First-principles data

bare Ni(111), ordered monolayer of the phosphonic acid C12H27O3P (R-PO(OH)2 → RPO3* + H2, R = dodecyl), 4.81 molecules per nm², 1 per cell by BEEF-vdW on rev-vdW-DF2 geometries (remark: this kind of calculation missed its lab check; such changes were mostly too negative) => work function difference (coated minus uncoated) -0.98 eV
clean Mo(110) surface, C atom (bonded to 2 H and 2 C; one of 2 alike) of intact adsorbed (benzene)(1,3-cyclohexadiene)ruthenium, surface concentration Γ = 0.89 nm⁻² by r2SCAN on r2SCAN+rVV10 geometries (remark: partly dissociated, with a bond stretched by over 18%) => C Bader charge (ground state) -0.01 e, gain in QTAIM electron population of the adsorbate due to the core hole (exaggerates the charge transfer) 0.71, peak-to-peak variation of the initial-state carbon 1s shift among like atoms 0.18 eV
a single W adatom on two layers of pseudomorphic Zn on Cu(111) by PBEsol (remark: not checked against measurements; the adatom is metastable, as it's lower once it enters or rearranges the surface; functionals disagree on its spin; the added element's arrangement is assumed) => Ea for hopping along the fast-diffusion direction 0.959 eV
gas-phase dissociative electron attachment e⁻ + Zr(OMe)4(NCMe) → Zr(OMe)3(NCMe)⁻ + OCH3, NCMe: acetonitrile by r2SCAN-D4//ωB97X-D3(BJ) (remark: not checked against measurements) => thermodynamic energy threshold E_thr at 0 K 2.41 eV
CH3CH(CH2)CH3 transfer from Al(CH3CH(CH2)CH3)3Cl* to RuCl(CO)3* forming Al(CH3CH(CH2)CH3)2Cl* and Ru(CH3CH(CH2)CH3)Cl(CO)3* on Al/Ru-terminated RuAl(110) by RPBE//rev-vdW-DF2 (remark: a much lower path may exist) => ΔE‡ from the separately adsorbed reactants 1.58 eV
H interstitial in amorphous In-Al-Zn-O (In:Al:Zn = 3:1:2), 154-atom model no. 5, EF = E_CBM, chemical potential from ½H2 by r²SCAN (remark: a learned potential made the glass; not checked against measurements) => minimum formation energy among the sites for charge +1 -1.20 eV, formation energy at the energetically preferred site for net charge -1, taking only the hydride form for the -1 state 0.98 eV
indium gallium oxide (amorphous, 1 In per 5 Ga), O atom (bonded to 1 In and 2 Ga; 2.92 Å from the defect) at an O vacancy holding one H (charge -1; as H on metal; the missing O was bonded to 1 In and 2 Ga; nearest metals In at 1.9 Å, Ga at 2.0 Å, Ga at 2.8 Å, Ga at 3.5 Å and Ga at 3.6 Å) by LAK on r2SCAN geometries (remark: such values missed their lab check; a learned potential made the glass; it may ionize in a larger cell; metals trap two of the electrons, and in HSE06 such forms are almost never as stable as charge +1) => electric quadrupole coupling constant C_Q of the O-17 nucleus 4.59 MHz
amorphous InGaZnO4 (cooled at 3 K/ps), O atom (bonded to 1 In and 3 Zn; to 2 In and 1 Zn without the defect; 2.15 Å from the defect) at an O vacancy with one H 3.6 Å away (charge -1; as H on metal; the missing O was bonded to 2 In and 1 Zn; the metals nearest to the vacant site are Zn at 1.4 Å, Ga at 1.5 Å, In at 2.4 Å, Zn at 2.9 Å and Zn at 3.5 Å) by LAK on r2SCAN geometries (remark: such values missed their lab check; a learned potential made the glass; metals trap two of the electrons, and in HSE06 such forms are almost never as stable as charge +1) => electric quadrupole coupling constant C_Q of the O-17 nucleus -4.82 MHz